Computed values

rev-vdW-DF2//r²SCAN+rVV10 gives the etch step (*Si)3Si(NH2) + HCl(g) → (*Si)2SiCl(NH2) + *SiH (HCl breaking the Si-Si back bond) on Si(111), with one H on each top Si atom (1.15 nm² cell) (remark: not checked against measurements) an adsorption energy before reaction (negative if bound) of -0.36 eV and a reaction energy (from the separated reactants to the product) of 0.06 eV.
RPBE//r²SCAN+rVV10 predicts that the etch step (*O)3Si(OH) + H2O(g) → (*O)2Si(OH)2 + *OH (H2O breaking the Si-O back bond) on amorphous SiO₂ with an OH coverage of 4.1 nm⁻² (initial Si site coordination: 4 O at 1.59/1.61/1.64/1.65 Å, A_cell = 1.45 nm²) (remark: not checked against measurements; one patch of a glass that a learned potential made; one site of one small amorphous model; the surface is metastable, as it has a lower form) has an adsorption energy before reaction (negative if bound) of -0.44 eV, a reaction energy (from the separated reactants to the product) of -0.88 eV and a reaction energy (from the separated reactants to the product, at the best site found) of -1.04 eV.
ωB97M-V//r²SCAN+rVV10 with a CCSD(T) cluster correction gives the reaction N-SiH(NMe2)2* + NH3 → N-SiH(NH2)(NMe2)* + HNMe2 (co-reactant's ligand exchange; following N-H* + SiH(NMe2)3 → N-SiH(NMe2)2* + HNMe2; the grafted Si is bonded to one NH of the surface) on β-Si3N4(0001) with 6.0 NH2 and 6.0 NH per nm² (1.50 nm² cell) (remark: not checked against measurements) an adsorption energy before reaction (negative if bound) of -0.38 eV, a reaction energy (from the separated reactants to the separated products) of 0.19 eV, a reaction energy (from the separated reactants to the adsorbed products, before desorption) of -0.17 eV and a desorption energy of the gaseous product of 0.36 eV.
r²SCAN+rVV10 predicts that the reaction O-H* + Ru(EtCp)2 → O-Ru(EtCp)* + EtCpH (first ligand exchange) on hydroxylated monoclinic HfO₂(1̄11) surface with terminal and bridging OH densities of 2.3 and 2.3 nm⁻², respectively (slab model with a 1.31 nm² lateral cell) (remark: not checked against measurements; the reference surface relaxed to a lower form) has an adsorption energy before reaction (negative if bound) of -1.08 eV, a reaction energy (from the separated reactants to the separated products) of 1.91 eV, a reaction energy (from the separated reactants to the separated products, at the best site found) of 0.59 eV, a reaction energy (from the separated reactants to the adsorbed products, before desorption) of 0.51 eV and a desorption energy of the gaseous product of 1.41 eV.